Calculated properties

VCo4Ga3 (Cmcm) by DFT-PBEsol => net magnetic moment 0.26 μB per atom
Fe2InGa3Se8 (C2), spins ferromagnetic by DFT-PBEsol => net magnetic moment 0.57 μB per atom
Ru2FeAl (Fm-3m), (110) biaxial strain, ε = -1.6% by DFT-r2SCAN (remark: not the ground state) => net magnetic moment 0.80 μB per atom
Fe2Ni7 (P-62m), +1.2% biaxial strain in the (10-10) plane by DFT-r2SCAN => net magnetic moment 1.17 μB per atom
AgNaVF6 (F-43m) by DFT-r2SCAN => net magnetic moment 0.11 μB per atom
CuSbF6 (Fm-3m) by SCAN+rVV10 => net magnetic moment 0.02 μB per atom
PdPt2Ni4 (C2/m) by DFT (LDA) => net magnetic moment 0.49 μB per atom
ordered GdNi4Sn0.5Ge0.5 (Immm) by DFT-r2SCAN => net magnetic moment 1.19 μB per atom
TaTiMn4B2 (Amm2), +2.4% [100] uniaxial strain, lateral dimensions fixed by DFT-PBEsol => net magnetic moment 0.15 μB per atom
Mg3Co4Ga (P4/mmm), lattice fixed to that of Mg3Rh4Ga by DFT (LDA) => net magnetic moment 0.20 μB per atom
MnNi5Pd2 (I4/mmm), lattice fixed to that of MnNi5Cu2 by DFT-r2SCAN => net magnetic moment 0.90 μB per atom
TiMnIrRu (P42/mmc) by DFT-PBEsol => net magnetic moment 0.96 μB per atom